Computed values

| Compound | Symmetry | System | experiment | Theory | Magnetization M [μ_B/atom] |
|---|---|---|---|---|---|
| CoFe2O4 | Fd-3m | - | saturation moment per atom = 0.529 μB (spinel, 0 K) | PW91 | 0.7 |
| Fe3Si | Fm-3m | (110) surface, 4.0 Å film | - | PBE | 1.7 |